Task: estimate the RPBE//rev-vdW-DF2 result for the transfer of one H atom from adsorbed Cp to the Ir(211) surface to leave adsorbed cyclo[CCHCHCHCH].
Answer: activation barrier from the adsorbed reactant 1.56 eV

Q: What does rev-vdW-DF2 give for the reaction Al(N(CH3)2)2(CH3)* → Al(N(CH3)2)(CH3)* + N(CH3)2* on Al-terminated Al3Ta(110) (remark: this method missed its lab check)?
A: The activation barrier from the adsorbed reactant is 0.86 eV and the energy of the transition state relative to the gas-phase reactant is -2.02 eV.

Task: estimate the r²SCAN+rVV10//rev-vdW-DF2 result for surface decomposition of SiHF2* to SiHF* + F* on the Si termination of NbSi2(10-12) (remark: the same calculation in rev-vdW-DF2 missed its lab check).
Answer: activation barrier from the adsorbed reactant 0.38 eV

Q: What does optB88-vdW//rev-vdW-DF2 give for H loss from cyclo[CCCH2CCHCHCHCH]* to the surface, giving cyclo[CCCH2CCCHCHCH]* + H*, on Al/Ir-terminated IrAl(110) (remark: the same calculation in rev-vdW-DF2 missed its lab check)?
A: The activation barrier from the adsorbed reactant is 0.91 eV.